Formula; Space group; System; Functional; VBM depth below vacuum [eV]
ZrTiO4(010) surface; P2/c; film thickness 15.4 Å; PBEsol+U; 7.81